Simulation summary

According to WC, monoclinic SrAsP$_2$ [Cm] (remark: doubtful: it includes the strain energy of another functional's geometry) has a ΔH$_{mix}$ relative to SrP$_3$ (C2/m) and SrAs$_3$ (C2/m) of 17.34 meV per atom.